HfZrO4 (P-1), In at the Hf position, chemically ordered alloy by DD-RSH-CAM → distance from the In atom to its nearest neighbour, O (charge -1) 2.10 Å, displacement of the In atom from the lattice site (charge -1) 0.05 Å
cubic Sc2O3 (Ia-3), In on Sc's site, on the 8a site with 6 O neighbours at a mean 2.12 Å by r2SCAN → distance from the In atom to its nearest neighbour, O (charge 0) 2.16 Å, displacement of the In atom from the lattice site (charge 0) 0.00 Å, distance from the In atom to its nearest neighbour, O (charge -2) 2.46 Å, displacement of the In atom from the lattice site (charge -2) 0.54 Å